DFT results

Q: What does DFT (r2SCAN) give for ordered Co₃Al₀.₅Ga₀.₅Si₂ (space group P6/mmm)?
A: The formation energy from the elements is -0.3 eV/atom.

Task: estimate the r²SCAN-L result for ZrTaPd₈ (space group Cmmm).
Answer: D(E) averaged from about 0.2 eV below to about 0.2 eV above EF 1.026 states/eV per atom

Task: estimate the DFT-PBEsol result for orthorhombic KCNS (+1% [100] uniaxial strain) (remark: without LO-TO splitting).
Answer: maximum zone-center phonon frequency (no LO-TO splitting) 2060 cm-1

Q: What does BEEF-vdW give for In₄B₂As₅Sb (space group P3m1)?
A: The theoretical band gap is 0.0 eV.

Q: What does DFT (r2SCAN) give for ordered K₁.₇₅Li₁.₂₅SbO₄ (space group P2)?
A: The electron effective mass is 0.46 m_e.

Task: estimate the r²SCANh result for ordered Ca₂Mg₀.₅Cd₀.₅PAs (space group Cm) (ε_biax = +1% in the (001) plane, all other strains zero).
Answer: theoretical band gap 2.2 eV

Task: estimate the DFT-PBEsol result for PbCr₂O₅ (space group P2₁/m) (remark: not the ground state).
Answer: crystal density 6.264 g/cm^3, average nearest-neighbor distance 1.847 angstrom, length of lattice vector a 5.116 angstrom, lattice parameter b 3.823 angstrom, length of lattice vector c 10.60 angstrom and angle between the a and c axes of the conventional cell 90.01 °

Q: What does hybrid DFT (HSE06) give for Os4Au5 (space group I4/mmm)?
A: The V/N is 16 Å3/atom.

Q: What does WC give for SiC2N4 (space group Pn-3m) (+2% biaxial strain in the (001) plane)?
A: The V/N is 22 Å3/atom.

Task: estimate the DFT (LDA) result for Li₂SnO₃ (space group Cmc2₁).
Answer: directionally averaged hole effective mass (harmonic mean) 1.265 m_e

Q: What does optB88-vdW give for LuZnSn₂ (space group P4/nmm)?
A: The D(E) averaged from about 0.2 eV below to about 0.2 eV above EF is 0.411 states/eV per atom.

Q: What does PET-OMAD-S (machine-learned potential) give for ordered Na₀.₅Li₀.₅ScS₂ (space group P3m1) (-4.5% equibiaxial strain in (0001))?
A: The V/N is 17 Å3/atom.

Task: estimate the DFT-PBEsol result for RbCrSe₂ (space group R-3m) (remark: without LO-TO splitting).
Answer: maximum zone-center phonon frequency (no LO-TO splitting) 254 cm-1

Q: What does revTPSS give for LaScWO6 (space group P312) (on the lattice of LaAlWO6)?
A: The theoretical band gap is 3.5 eV.

Q: What does r²SCAN+D3(BJ) give for HfTiVTe₆ (space group P3m1)?
A: The length of lattice vector a is 3.827 angstrom, the length of lattice vector c is 19.60 angstrom, the crystal density is 6.968 g/cm^3, the average nearest-neighbor distance is 2.785 angstrom, the min. Te–1NN distance is 2.731 angstrom and the longest Te bond length in the first coordination shell is 2.853 angstrom.

Q: What does hybrid DFT (HSE06) give for Cd7BeS6Se2 (space group P3m1) (-1% biaxial strain in the (11-20) plane)?
A: The V/N is 25 Å3/atom.